DFT results

crystal; symmetry; system; method; remark; result; experiment
Ba2ZrSnO6; Fm-3m, #225; -; HSE12; -; max. Γ phonon freq. (computed cell) 803.1 1/cm; -
Cu4Hg2SiGeS8; Pm, #6; under uniaxial strain of -0.5% in the [100] direction; PBEsol; -; volume 19.1 Å^3/atom; -
Mg2Al2Te4Se; P-3m1, #164; under uniaxial strain of +1% in the [1-100] direction; HSE06+D3; doubtful: the cell may not be fully relaxed; frequency of the lowest Γ-point optical mode (negative values denote imaginary frequencies) 26.47 1/cm; -
SrPdZn4; F-43m, #216; -; PBEsol; -; "G_H 26.67 GPa; VRH Young's modulus 72.19 GPa; C11 129.1 GPa; C12 58.33 GPa; C44 22.06 GPa; ν_H 0.353"; -
ZnRh2In; Fm-3m, #225; -; PBEsol; -; frequency of the lowest Γ-point optical mode (negative values denote imaginary frequencies) 170.2 1/cm; -
ScPtCuIn; F-43m, #216; -; LDA; -; volume 16.1 Å^3/atom; -
NbW; Cmm2, #35; -; r2SCAN+SOC; -; volume 16.8 Å^3/atom; -
HfPtSi; P6_3mc, #186; -; LDA; -; density of states within about 0.2 eV of the Fermi energy 0.221 states/eV per atom; -
SrMgIn2; Fm-3m; -; B1WC; -; volume 26.4 Å^3/atom; -
LuCoIrGe2; I-4m2, #119; biaxial ε_∥ = +0.75%, (001) plane; r2SCAN; -; "length of lattice vector a 4.022 angstrom; c-axis length 10.10 angstrom; ρ 11.61 g/cc; average distance from each atom to its closest neighbor 2.533 angstrom; shortest bond length from Co to its first coordination sphere 2.392 angstrom; distance from Co to its farthest first-shell neighbor 2.392 angstrom"; -
RuPdCuGa; Pmmm, #47; -; PBEsol; -; bulk modulus 209 GPa; -
La2Ge2Se; R-3m, #166; at 4 GPa; mBEEF; -; density of states within about 0.2 eV of the Fermi energy 0.339 states/eV per atom; -
In2Ga3As4P; Cm, #8; -; PBEsol; -; "longitudinal wave speed c_L in a polycrystal 4.638 km/s; aggregate shear-wave velocity V_S 2.625 km/s; elastic Debye temperature θ_D 300.6 K"; -
La3NOS2; C2/m, #12; +0.75% shear deformation between [100] and [010]; PBEsol; -; "E_strain 0.158 meV atom⁻¹; shearing stress (τ) 0.315 GPa"; -
Be3CdSeTe3; R3m, #160; -; DD-RSH-CAM; -; calculated band-gap energy 2.08 eV; -
SnCd3SSe3; R3m, #160; at 1.5 GPa; r2SCAN; -; "length of lattice vector a 4.011 angstrom; c-axis length 39.28 angstrom; ρ 6.598 g/cc; average distance from each atom to its closest neighbor 2.811 angstrom; shortest bond length from S to its first coordination sphere 2.748 angstrom; distance from S to its farthest first-shell neighbor 2.767 angstrom"; -
AlP; P4_2/mnm, #136; under uniaxial strain of +1.5% in the [001] direction; PET-OMAD-S (machine-learned potential); -; "direction-averaged lattice contribution to the thermal conductivity at room temperature 37.95 W/m·K; κ_L (⊥ c, 300 K) 32.77 W/m·K; c-axis κ_lat at room temperature 48.33 W/m·K; mean phonon thermal conductivity κ_ph at room temperature, excluding phonon-isotope scattering 37.95 W/m·K"; "unstrained AlP (F-43m): thermal conductivity 0.9 W/(cm K) (300 K); unstrained AlP (zincblende, F-43m): thermal conductivity 90 W/(m K) (298 K), thermal conductivity 0.9 W/(cm K), or 90 W/(m K)"
ZrCoNiSi2; I-4m2, #119; -; OFR2; -; net spin moment 0.19 μ_B/atom; -
HfPd2Si; P6_3/mmc, #194; -; PET-MAD-S 1.6 (machine-learned potential); -; "G_H 77.65 GPa; VRH Young's modulus 202.8 GPa; C11 285.2 GPa; C12 157.6 GPa; C13 95.11 GPa; C33 305.7 GPa"; -
Sr2ScAgF8; I4/mmm, #139; -; PET-MAD-S 1.6+D3(BJ) (machine-learned potential); -; "G_H 36.31 GPa; VRH Young's modulus 95.65 GPa; C11 133.3 GPa; C12 65.14 GPa; C13 55.19 GPa; C33 168.7 GPa"; -
CdZrZn; P4/nmm, #129; -; r2SCAN; -; "density of states within about 0.4 eV of the Fermi energy 0.496 states/eV per atom; max. Γ phonon freq. (computed cell) 203.9 1/cm"; -
CrCu3; Pm-3m, #221; -; optB88-vdW+SOC; not the ground state; net spin moment 1.04 μ_B/atom; -
CdHg2Zn2O5; R3m, #160; -; r2SCAN; -; "ρ 8.202 g/cc; average distance from each atom to its closest neighbor 2.043 angstrom; length of lattice vector a 3.379 angstrom; c-axis length 44.51 angstrom; average distance from the O site to its 4 nearest neighbors 2.136 angstrom"; -
GdGa3O6; R3, #146; -; PET-OMat-S (machine-learned potential); -; frequency of the lowest Γ-point optical mode (negative values denote imaginary frequencies) 131.2 1/cm; -
Y2AsN; P4/mmm; at 5 GPa; HSE12; -; volume 18.9 Å^3/atom; -
MgTe; R-3m; +1% biaxial strain in the (0001) plane, other dimensions held; LDA; without LO-TO splitting; highest Γ-point phonon frequency 260 1/cm; -
BeHg2Te3; P3m1, #156; -; PBEsol; without LO-TO splitting; highest Γ-point phonon frequency 457 1/cm; -
Na4AgI5; Immm, #71; -; PBEsol; -; average electron effective mass 0.28 mₑ; -
TiPdAg2; Pmmn; -; EAM (force field); -; bulk modulus 129 GPa; -
PoGa2S4; I4/m, #87; (001) plane strained biaxially by +3.6%, remaining dimensions unchanged; PBEsol; without LO-TO splitting; highest Γ-point phonon frequency 390 1/cm; -
Mg3ZnO4; Pmmm, #47; under uniaxial strain of -2% in the [010] direction; LAK; -; calculated band-gap energy 4.02 eV; -
L12-ordered CrPt3; -; biaxial ε_∥ = +0.75%, (001) plane; PBEsol; -; frequency of the lowest Γ-point optical mode (negative values denote imaginary frequencies) 120.1 1/cm; -